1. rhombohedral Nb2B (R3m): r²SCAN DOS within ~0.2 eV of E_F 0.689 states/eV per atom, direction-averaged ω_p 3.952 eV, in-plane Drude plasma frequency 4.678 eV, mean ρ_0 × λ over crystal directions 12.21 10⁻¹⁶ Ω m², in-plane ρλ product 9.046 10⁻¹⁶ Ω m²
2. V2Ga3 (C2/m), on the lattice of V2Al3: TASK DOS within ~0.2 eV of E_F 0.331 states/eV per atom
3. tetragonal V2Mn3Al (P4/mmm): PBEsol+SOC (remark: doubtful) DOS within ~0.2 eV of E_F 0.801 states/eV per atom, highest spin moment of any atom 2.092 Bohr magnetons, largest magnitude of the atomic orbital moment μ_L 0.023 Bohr magnetons
4. rhombohedral Ti3Bi2 (R-3m): r²SCAN+rVV10 DOS within ~0.2 eV of E_F 0.662 states/eV per atom
5. tetragonal Sc2PdAu (P4/mmm): r²SCAN DOS within ~0.2 eV of E_F 0.696 states/eV per atom, avg. Fermi velocity v_F 5.587 10⁵ m/s, direction-averaged ω_p 6.178 eV, in-plane Drude plasma frequency 6.056 eV, Drude plasma energy ħω_p along the c axis 6.414 eV, mean ρ_0 × λ over crystal directions 8.556 10⁻¹⁶ Ω m²
6. tetragonal CaIr2SiGe (I4mm): N12 DOS within ~0.2 eV of E_F 0.289 states/eV per atom
7. monoclinic ordered CaHf0.5Zr0.5Sb0.5P1.5 (Pm), at 1 GPa: SCAN+rVV10 DOS within ~0.2 eV of E_F 0.154 states/eV per atom
8. tetragonal MoIr2Cu (P4/mmm): HSEsol DOS within ~0.2 eV of E_F 0.606 states/eV per atom, avg. Fermi velocity v_F 6.693 10⁵ m/s, Hill shear modulus 144.1 GPa, Young's modulus (Voigt–Reuss–Hill average) 371.8 GPa, elastic constant C11 556.5 GPa, elastic constant C12 143.9 GPa
9. hexagonal HfPt2Ga (P63/mmc), on the lattice of TiPt2Ga: PBEsol DOS within ~0.2 eV of E_F 0.406 states/eV per atom
10. tetragonal YNi2Si2 (I4/mmm): r²SCAN DOS within ~0.2 eV of E_F 0.585 states/eV per atom
11. trigonal ordered Sn0.375Ge0.25Si0.375 (P3m1), at 2 GPa: HSE06 DOS within ~0.2 eV of E_F 0.107 states/eV per atom
12. orthorhombic NbZr2C (Cmcm), +2% biaxial strain in the (010) plane: mBEEF DOS within ~0.2 eV of E_F 0.867 states/eV per atom
13. NaCl-type ScSe: LAK DOS within ~0.2 eV of E_F 0.630 states/eV per atom, avg. Fermi velocity v_F 6.453 10⁵ m/s
14. ScIrGa2 (Cmcm), at 3 GPa: r²SCAN+SOC DOS within ~0.2 eV of E_F 0.526 states/eV per atom
15. NbAg2Cu (P4/mmm), on the lattice of NbRu2Cu: PBEsol DOS within ~0.2 eV of E_F 1.569 states/eV per atom, avg. Fermi velocity v_F 2.075 10⁵ m/s, spin polarisation in the vicinity of the Fermi level -7.42 %, highest spin moment of any atom 0.722 Bohr magnetons, direction-averaged ω_p 4.642 eV, in-plane Drude plasma frequency 4.360 eV
16. trigonal In2Se (P-3m1), on the lattice of In2Te: r²SCAN-L DOS within ~0.2 eV of E_F 0.137 states/eV per atom
17. Hf2ZrTiN4 (Pmm2): mBEEF DOS within ~0.2 eV of E_F 0.343 states/eV per atom
18. monoclinic Nb3W5 (C2): WC DOS within ~0.2 eV of E_F 0.472 states/eV per atom
19. Cu2AgSn2 (P-3m1): r²SCAN+D3(BJ) (remark: doubtful) DOS within ~0.2 eV of E_F 0.375 states/eV per atom
20. orthorhombic Ta2WSi6 (C222): rSCAN DOS within ~0.2 eV of E_F 0.255 states/eV per atom
21. hexagonal V2CGe (P63/mmc), +3.38% shear strain between [1-100] and [11-20]: HSE06 DOS within ~0.2 eV of E_F 0.403 states/eV per atom
22. orthorhombic BiInSb2S6 (Imm2): r²SCAN DOS within ~0.2 eV of E_F 0.352 states/eV per atom
23. orthorhombic La2Sc3P4As (Imm2), +2.4% biaxial strain in the (010) plane, other dimensions held: LDA DOS within ~0.2 eV of E_F 0.128 states/eV per atom
24. Sn3SSe3Te2 (P3m1): r²SCAN DOS within ~0.2 eV of E_F 0.171 states/eV per atom